Calculated properties

Y2SbO2 (I4/mmm) was studied in DFT-LDA, where its volume equals 18.5 Å³/atom.
Within HSE06+D3(BJ), In2Se2S (Cm) is found to have an energy of formation of -0.68 eV/atom.
P2Te3 (C2/m) was studied in rVV10, where its energy of formation equals 0.15 eV/atom.
intermetallic Sr4Sc4In3Ga (I4mm) (under uniaxial strain of -2% in the [110] direction) was studied in HISS, where its energy relative to the unstrained cell equals 2.986 meV/atom and its uniaxial stress, positive in tension equals -1.476 GPa.